Simulation summary

According to harmonic transition-state theory on RPBE//rev-vdW-DF2, the decomposition of surface-bound SiH(CH₃)₃ to surface-bound Si(CH₃)₃ and H on Ru(0001) with 5.9 coadsorbed Cl atoms per nm² (A = 1.02 nm²) (remark: any barrier to entering the layer is left out; may be too fast, as any rise to the separated fragments isn't counted) has a log10 of the unblocked reaction probability per gas-surface encounter at 300 °C (no blocking by the layer) of -14.9.
According to harmonic transition-state theory on rev-vdW-DF2, bond cleavage in H₂O* to yield OH* and H* on Rh(211) with an acetylacetonate adlayer of 1.7 ligands nm⁻² (1.78 nm² cell, acac: acetylacetonate) (remark: this method missed its lab check on clean surfaces' barriers; any barrier to entering the layer is left out) has a log10 of the unblocked reaction probability per gas-surface encounter at 300 °C (no blocking by the layer) of -2.4.
According to harmonic transition-state theory on r2SCAN+rVV10//rev-vdW-DF2, N₂H₄* → 2 NH₂* on acac-precovered Mo(110) (2.3 acac/nm²) (1.75 nm² cell, acac: acetylacetonate) (remark: the same calculation in rev-vdW-DF2 missed its lab check on clean surfaces' barriers; the layer has a lower arrangement that the search missed; any barrier to entering the layer is left out) has a log10 of the unblocked reaction probability per gas-surface encounter at 300 °C (no blocking by the layer) of 0.0.
According to harmonic transition-state theory on RPBE//rev-vdW-DF2, the dissociation of adsorbed Ir(CH₂CHCH₂)(CO)₃ into adsorbed Ir(CH₂CHCH)(CO)₃ and H on CH₂CHCH₂-precovered Ir(111) (3.1 CH₂CHCH₂ per nm²) (A = 1.61 nm²) (remark: the barrier may be far too high, as the path may not begin at the reactant's lowest pose; may be too fast, as any rise to the separated fragments isn't counted) has a log10 of the unblocked reaction probability per gas-surface encounter at 300 °C (no blocking by the layer) of -18.2.